{"compound": "TaAs", "space_group": "I41md", "system": "Pb substituting for Ta, 1 in 18", "method": "DFT (r2SCAN)", "cell length a [Å]": 3.473, "lattice parameter c [Å]": 11.78, "average bond length at the dopant site (6 nearest neighbors) [Å]": 2.793, "volumetric strain based on volume per atom [%]": 2.342}
{"compound": "hexagonal Pt₃Sn(0001)", "space_group": "P6₃/mmc, #194", "system": "film 4.6 angstroms in thickness", "method": "HSE12s", "remark": "doubtful: it includes the strain energy of another functional's geometry", "surface energy γ [J/m2]": 1.31}
{"compound": "In2Ga2STe5", "space_group": "Cm", "method": "DFT (PBEsol)", "electronic density of states near the Fermi level (within about 0.2 eV) [states/eV per atom]": 0.064}
{"compound": "BaWO4", "space_group": "P21/m", "system": "(001) surface, 14.6 Å film", "method": "SOGGA", "remark": "doubtful: it includes the strain energy of another functional's geometry", "surface energy γ [J/m2]": 0.38}
{"compound": "monoclinic Ca₅Au₂", "space_group": "C2/c, #15", "method": "hybrid DFT (HSE06)", "electronic density of states near the Fermi level (within about 0.4 eV) [states/eV per atom]": 0.648}
{"compound": "CaNbBi2O8", "space_group": "Cmmm", "system": "(010) surface, 10.7 Å film", "method": "HSE12", "vacuum work function [eV]": 6.10}
{"compound": "orthorhombic ordered PbS₀.₂Se₀.₄Te₀.₄", "space_group": "Immm, #71", "method": "DFT (r2SCAN)", "remark": "doubtful", "harmonic average of the effective mass of holes over crystal directions [m_e]": 0.131}
{"compound": "tetragonal YFe₄As₂(100)", "space_group": "P4₂/mnm, #136", "system": "film 10.7 angstroms in thickness", "method": "hybrid DFT (HSE06)", "remark": "doubtful: it includes the strain energy of another functional's geometry", "surface energy γ [J/m2]": 1.47}
{"compound": "monoclinic ZrTi₅N", "space_group": "Cm, #8", "method": "PET-OMat-S (machine-learned potential)", "VRH shear modulus G [GPa]": 57.77, "aggregate Young's modulus Y (VRH) [GPa]": 149.3, "highest Γ-point phonon frequency of the simulation cell [1/cm]": 541.4, "mixing energy relative to Zr₆N and Ti₆N in the P-31m structure [meV per atom]": 21.23, "ν_VRH": 0.292, "speed of sound (longitudinal, polycrystalline) [km/s]": 6.269}
{"compound": "hexagonal SrAu₂Ga", "space_group": "P6₃/mmc, #194", "system": "Cd-for-Au substitution (CdAu), 1 out of 16", "method": "r²SCAN+SOC", "remark": "doubtful: it includes the strain energy of another functional's geometry", "substitution energy E_sub [eV]": 0.58}
{"compound": "MgCd2S3", "space_group": "Cmc21", "system": "(100) surface, 18.4 Å film", "method": "rVV10", "remark": "doubtful: it includes the strain energy of another functional's geometry", "surface energy γ [J/m2]": 0.55}
{"compound": "CaAl2O4", "space_group": "P21/m", "system": "Ga substituting for Ca, 1 in 4", "method": "PET-OMat-S+D3(BJ) (machine-learned potential)", "substitution energy E_sub [eV]": 5.56}
{"compound": "ZrTiN2", "space_group": "P4mm", "system": "C substituting for N (site 1 of 8), 12.5% C", "method": "BLYP", "electronic density of states near the Fermi level (within about 0.4 eV) [states/eV per atom]": 0.415}
{"compound": "triclinic La₈Ru₃Pt₂", "space_group": "P-1, #2", "method": "HISS", "electronic density of states near the Fermi level (within about 0.4 eV) [states/eV per atom]": 0.511}
{"compound": "chalcopyrite magnesium silicon arsenide", "system": "Zn-for-Si substitution (ZnSi), 1 out of 10", "method": "DFT (r2SCAN)", "cell length a [Å]": 5.930, "lattice parameter c [Å]": 10.70, "average bond length at the dopant site (4 nearest neighbors) [Å]": 2.443, "volumetric strain based on volume per atom [%]": 0.520}
{"compound": "Sr₂Sb₂Te", "system": "(101)-cut slab, ~12 Å thick, indexed on the ordered crystal's axes", "method": "DFT (r2SCAN)", "ionization energy [eV]": 2.61}